DFT results

With LAK on r2SCAN geometries, we obtain for a Zn atom (bonded to 5 O; 3.51 Å from the defect) at an O vacancy holding two H (charge +2; as one H on metal and a hydroxyl; the missing O was bonded to 2 In and 2 Zn; nearest metals Zn at 1.8 Å, In at 2.1 Å, In at 2.4 Å, Zn at 3.0 Å and Ga at 3.4 Å) in amorphous multicomponent oxide with In, Ga and Zn cations in a mole ratio of 1:1:2 (remark: such values missed their lab check; a learned potential made the glass) a ⁶⁷Zn C_Q of 14.0 MHz.

With r2SCAN, we obtain for a Zn atom (bonded to 4 O at 1.93 to 2.08 Å) in reduced-density amorphous InGaZnO$_{4}$ (ρ = 5.53 g cm⁻³) (undefected host, quenched structure no. 6) (remark: such values missed their lab check; a learned potential made the glass; the sign means little, as η is near 1) a ⁶⁷Zn C_Q of 21.1 MHz and a η$_{Q}$ of 0.97.

Calculations on a Zn atom (bonded to 4 O; to 5 O without the defect; 3.12 Å from the defect) at an O vacancy holding one H (charge -1; as H on metal; the missing O was bonded to 1 In, 1 Ga and 1 Zn; nearest metals Ga at 2.1 Å, Zn at 2.3 Å, Zn at 3.1 Å, In at 3.4 Å and Zn at 3.5 Å) in amorphous In-Ga-Zn oxide (In:Ga:Zn = 1:3:6) with HSE06 on r2SCAN geometries (remark: such values missed their lab check; a learned potential made the glass; it may ionize in a larger cell; metals trap two of the electrons, and in HSE06 such forms are almost never as stable as charge +1) yield a ⁶⁷Zn C_Q of 18.8 MHz.

Calculations on a Zn atom (neighbours O at 1.93, 1.94, 1.99 and 2.06 Å; nearest metal In at 2.96 Å; 2.71 Å from the defect) at interstitial H (charge +1; as a hydroxyl; nearest metals Ga at 2.4 Å, Zn at 2.7 Å, Zn at 2.8 Å, Zn at 2.9 Å and Ga at 3.0 Å) in amorphous multicomponent oxide with In, Ga and Zn cations in a mole ratio of 3:1:1 with LAK on r2SCAN geometries (remark: such values missed their lab check; a learned potential made the glass) yield a ⁶⁷Zn C_Q of -16.8 MHz and a η$_{Q}$ of 0.64.

Calculations on a Zn atom (bonded to 4 O at 1.96 to 2.02 Å) in amorphous multicomponent oxide with In, Ga and Zn cations in a mole ratio of 1:3:2 (undefected host, quenched structure no. 2) with r2SCAN (remark: such values missed their lab check; a learned potential made the glass) yield a ⁶⁷Zn C_Q of 13.1 MHz and a η$_{Q}$ of 0.76.

With LAK on r2SCAN geometries, we obtain for a Zn atom (bonded to 5 O at 1.99 to 2.12 Å) in amorphous multicomponent oxide with In, Ga and Zn cations in a mole ratio of 3:1:2 (undefected host, quenched structure no. 6) (remark: such values missed their lab check; a learned potential made the glass) a ⁶⁷Zn C_Q of 14.2 MHz.

With LAK on r2SCAN geometries, we obtain for a Zn atom (bonded to 4 O at 1.92 to 2.01 Å) in amorphous In-Zn-O with In:Zn = 1:3 (undefected host, quenched structure no. 3) (remark: such values missed their lab check; a learned potential made the glass; the sign means little, as η is near 1) a ⁶⁷Zn C_Q of 14.1 MHz.

With r2SCAN, we obtain for a Zn atom (bonded to 4 O; 3.15 Å from the defect) at an O vacancy (charge 0; the missing O was bonded to 3 In; nearest metals In at 1.8 Å, In at 1.9 Å, In at 2.3 Å, Zn at 3.1 Å and Zn at 3.2 Å) in amorphous In-Zn-O with In:Zn = 1:5 (remark: such values missed their lab check; a learned potential made the glass) a ⁶⁷Zn C_Q of -25.0 MHz and a η$_{Q}$ of 0.43.